Calculated properties

Calculations on Ge3Te2Se in P-3m1, trigonal with r²SCAN+SOC (remark: The undoped crystal's own electrons and holes change the coefficient by 10 μV/K or more up to 10¹⁸ per cm³ at 300 K, up to 10¹⁹ at 600 K and up to 10²⁰ at 900 K, and the second set's often at heavier doping and lower temperature too. Those values hang on the gap, and on giving electrons and holes the same relaxation time. r2SCAN usually makes a gap too narrow. HSE06 gives these bands a gap of 0.29 eV) yield a thermopower S (undoped, a direction, 900 K) of 33 μV K⁻¹. With HSE06+SOC, we obtain for HfRh3B in Pm-3m a Seebeck coefficient S of the undoped material at 300 K of -15 μV K⁻¹, a Seebeck coefficient S of the undoped material at 600 K of -26 μV K⁻¹ and a Seebeck coefficient S of the undoped material at 900 K of -34 μV K⁻¹.